{"compound": "Sr4SnTe5", "space_group": "I4/mmm", "method": "r2SCAN", "lowest zone-center optical phonon frequency (negative if imaginary) [cm-1]": -73.90}
{"compound": "CsNa2CuO2", "space_group": "I4/mmm", "method": "AM05", "lowest zone-center optical phonon frequency (negative if imaginary) [cm-1]": 42.08}
{"compound": "HfTeH2", "space_group": "R-3m", "method": "r2SCAN+D3(BJ)", "lowest zone-center optical phonon frequency (negative if imaginary) [cm-1]": 37.99}
{"compound": "CsKNa2Te2", "space_group": "P4mm", "system": "(110) plane strained biaxially by -1.2%", "method": "r2SCAN", "lowest zone-center optical phonon frequency (negative if imaginary) [cm-1]": 50.60}
{"compound": "In2PAs", "space_group": "P3m1", "method": "r2SCAN", "lowest zone-center optical phonon frequency (negative if imaginary) [cm-1]": 47.69, "mean κ_lat (T = 300 K) [W/(m·K)]": 37.56, "κ_L perpendicular to c at 300 K [W/(m·K)]": 37.59, "c-axis component of the lattice thermal conductivity tensor at 300 K [W/(m·K)]": 37.52, "κ_l,avg (300 K, no isotope scattering) [W/(m·K)]": 37.67}
{"compound": "Y2Se3", "space_group": "C2/m", "system": "+3% (001) biaxial strain, out-of-plane dimension fixed", "method": "r2SCAN", "lowest zone-center optical phonon frequency (negative if imaginary) [cm-1]": 67.72}
{"compound": "Ca2La4CoNi3", "space_group": "Cm", "system": "(001) plane strained biaxially by +2%", "method": "r2SCAN", "lowest zone-center optical phonon frequency (negative if imaginary) [cm-1]": 43.06}
{"compound": "ilmenite-type MgGeO3", "system": "+3% (10-10) biaxial strain, out-of-plane dimension fixed", "method": "HSE06", "lowest zone-center optical phonon frequency (negative if imaginary) [cm-1]": 184.6}
{"compound": "MoPdGeSi", "space_group": "Pmn21", "method": "PET-OMat-S (machine-learned potential)", "remark": "doubtful: it relaxed to a cell whose proportions differ from the given one's by over 8%", "lowest zone-center optical phonon frequency (negative if imaginary) [cm-1]": 81.30}
{"compound": "LaPtSi", "space_group": "I41md", "method": "HSEsol", "lowest zone-center optical phonon frequency (negative if imaginary) [cm-1]": 64.27}
{"compound": "graphite (C)", "space_group": "P63/mmc", "system": "shear strain of +2.4% between the [11-20] and [0001] directions", "method": "rVV10", "lowest zone-center optical phonon frequency (negative if imaginary) [cm-1]": 44.39}
{"compound": "In4As3Sb", "space_group": "R3m", "method": "r2SCAN", "lowest zone-center optical phonon frequency (negative if imaginary) [cm-1]": 31.59}